DFT results

ordered Cd0.2Hg0.2Zn0.6S in R3m, -0.75% biaxial strain in the (11-20) plane by PBEsol => average electron effective mass 0.12 mₑ
GeSi3C3Sn in C2 by SCAN => average electron effective mass 0.24 mₑ
Tl5Cl4I in P4/mmm by TPSS => average electron effective mass 0.30 mₑ
BiSbO4 (bismuth antimonate) in P21/c, -4.5% biaxial strain in the (001) plane by PBEsol => average electron effective mass 0.42 mₑ
BaSnZr2O6 in Pmm2 by PBE => average electron effective mass 0.79 mₑ
MgCd3S2Se2 in Amm2, -2.4% biaxial strain in the (010) plane by revPBE+D3(BJ) => average electron effective mass 0.14 mₑ
ordered Ba0.5Sr0.5TeO3 in Pm by PBE => average electron effective mass 1.40 mₑ
CaCO3 (calcium carbonate) in Pnma, +0.8% biaxial strain in the (001) plane by r²SCAN => average electron effective mass 1.34 mₑ
AlBN2 in P3m1, +2% biaxial strain in the (0001) plane, other dimensions held by LDA (remark: doubtful) => average electron effective mass 0.50 mₑ
α-BeCl2 in Ibam, +3.6% biaxial strain in the (001) plane by r2SCAN+D3(BJ) => average electron effective mass 0.54 mₑ
GeSSe in P1 by r²SCAN => average electron effective mass 0.46 mₑ
LiCuCl2 in R-3m by PBE+D3 => average electron effective mass 0.37 mₑ
Na2Nb2O3S3 in R3 by PBE => average electron effective mass 0.98 mₑ
YCl3 (yttrium(III) chloride) in P63/m, at 2 GPa by r²SCAN => average electron effective mass 1.06 mₑ
YSc2GaN4 in Cm by PBE (remark: doubtful) => average electron effective mass 0.34 mₑ
Cu2PbO2 in C2/c by PBE => average electron effective mass 0.43 mₑ